{"compound": "CdSc₂Zr₂", "space_group": "I4/mmm", "method": "GGA-PBEsol", "lowest Γ-point phonon frequency excluding acoustic modes (imaginary reported as negative) [1/cm]": 84.27, "basal-plane ρe-ph at 300 K [uOhm cm]": 49.34, "phonon-limited resistivity along the c axis at 300 K [uOhm cm]": 114.5, "electron-phonon interaction constant lambda": 0.578, "electron mean free path at 300 K [nm]": 3.159}
{"compound": "AsGaSSe₃", "space_group": "P1", "method": "r2SCAN0", "calculated smallest direct gap [eV]": 3.394}
{"compound": "AlN₇Sc₅Y", "space_group": "R3m", "system": "-2% uniaxial strain along [1-100]", "method": "r²SCAN", "lattice constant a [Å]": 3.141, "lattice parameter c [Å]": 54.64, "calculated density [g/cm³]": 4.622, "⟨dNN⟩ [Å]": 2.201, "min. Al–1NN distance [Å]": 2.088, "longest center-to-vertex distance in the Al coordination polyhedron [Å]": 2.172}
{"compound": "Br₂ClCs₄F₄I", "space_group": "Amm2", "method": "HSE06", "calculated density [g/cm³]": 3.921, "⟨dNN⟩ [Å]": 2.617, "lattice constant a [Å]": 6.148, "b lattice parameter [Å]": 6.132, "lattice parameter c [Å]": 20.89, "mean Cl NN distance [Å]": 2.211}
{"compound": "In₂MgSr₃", "space_group": "P4/mmm", "method": "PET-OMat-S (machine-learned potential)", "bulk modulus B [GPa]": 26}
{"compound": "BaMg₂Sb₂", "space_group": "C2/c", "method": "HSE06", "calculated band gap [eV]": 1.6}
{"compound": "ordered LiIn₀.₅Ga₀.₅Se₂", "space_group": "I4̄", "system": "+1% uniaxial strain along [001]", "method": "GGA-PBEsol", "strain energy [meV atom⁻¹]": 0.181, "uniaxial stress (tension positive) [GPa]": 0.242}
{"compound": "BaEu₄Li", "space_group": "P4/mmm", "method": "r²SCAN", "bulk modulus B [GPa]": 12}
{"compound": "CN₂VW₂", "space_group": "C2", "system": "at 5 GPa", "method": "PET-OMat-S (machine-learned potential)", "lowest Γ-point phonon frequency excluding acoustic modes (imaginary reported as negative) [1/cm]": 224.6}
{"compound": "Ca₂PdSi", "space_group": "Amm2", "method": "rev-vdW-DF2", "DOS near EF (about ±0.2 eV) [states/eV per atom]": 0.618, "average vF [10⁵ m/s]": 4.124}
{"compound": "BeSe₅Zn₄", "space_group": "I4̄m2", "method": "PBEsol0+SOC", "calculated smallest direct gap [eV]": 3.159}
{"compound": "CoGe₂Si₂Zr", "space_group": "R3m", "method": "r²SCAN", "DOS near EF (about ±0.2 eV) [states/eV per atom]": 0.262, "direction-averaged ωp [eV]": 3.960, "intraband plasma energy for polarisation parallel to the basal plane [eV]": 3.722, "Drude plasma frequency for light polarized along c [eV]": 4.398, "direction-averaged ρλ [10⁻¹⁶ Ω m²]": 19.73, "bulk resistivity × MFP, basal plane [10⁻¹⁶ Ω m²]": 21.95}